r2SCAN gives HoRhIn₅ [P4/mmm] a nearest-neighbour Rh–In distance of 2.74 Å, a distance between nearest indium atoms of 2.96 Å and a nearest-neighbour Ho–In distance of 3.21 Å.
r2SCAN+rVV10 predicts that Nb₅S₈ [C2/m] has a nearest-neighbour Nb–S distance of 2.45 Å.
r2SCAN+U predicts that SrBi4Fe4TiO15 [Cm] has a nearest-neighbour Ti–O distance of 1.77 Å, a nearest-neighbour Fe–O distance of 1.85 Å, a nearest-neighbour Bi–O distance of 2.17 Å and a nearest-neighbour Sr–O distance of 2.52 Å.
r2SCAN predicts that CaGa₂Bi [P4/mmm] has a nearest-neighbour Ca–Bi distance of 3.23 Å and a distance between nearest gallium atoms of 3.23 Å.
r2SCAN gives Sr₂MgWO₆ [P2₁/c] a nearest-neighbour W–O distance of 1.92 Å, a nearest-neighbour Mg–O distance of 2.06 Å and a nearest-neighbour Sr–O distance of 2.56 Å.
r2SCAN+rVV10 gives CsCuZnS2 [Cmme] a nearest-neighbour Cu–S distance of 2.15 Å, a nearest-neighbour Zn–S distance of 2.37 Å and a nearest-neighbour Cs–S distance of 3.52 Å.
r2SCAN+U gives CrPaOsO6 [P-31c] a nearest-neighbour Cr–O distance of 2.00 Å, a nearest-neighbour Os–O distance of 2.02 Å and a nearest-neighbour Pa–O distance of 2.18 Å.
r2SCAN+rVV10 gives C₁₀H₈BrN [P2₁/c] a nearest-neighbour H–N distance of 1.01 Å, a nearest-neighbour C–H distance of 1.08 Å, a distance between nearest carbon atoms of 1.37 Å, a nearest-neighbour C–N distance of 1.38 Å and a nearest-neighbour C–Br distance of 1.93 Å.